formula  system  functional  remark  Arrhenius parameter Ea for the rate constant from the adsorbed state at 250 °C [eV]  log10 of the prefactor of the reaction from the adsorbed state in s⁻¹ at 250 °C  log10 of the rate constant from the adsorbed state in s⁻¹ at 250 °C  log10 of the rate constant of the reverse reaction in s⁻¹ at 250 °C  base-10 logarithm of the per-site forward rate in s⁻¹ at 250 °C, assuming no reverse reaction
amorphous SiO2 with 4.1 OH/nm²  reaction O-H* + Ru(cymene)(chd) → O-Ru(cymene)(chd·H)* (Ru(cymene)(chd) = (1,3-cyclohexadiene)(p-cymene)ruthenium) at a full inhibitor layer of bis(dimethylamino)dimethylsilane (bound by SiMe2(NMe2)2 + H* → SiC4H12N* + C2H7N; 2.1 per nm²), 1.45 nm² periodic slab, gas held at 10 Pa  transition-state theory on r2SCAN+rVV10  not checked against measurements; an unconfirmed saddle; one patch of a glass that a learned potential made; the slab has a lower form; with estimated vibrations  1.66  12.0  -4.0  10.7  -11.9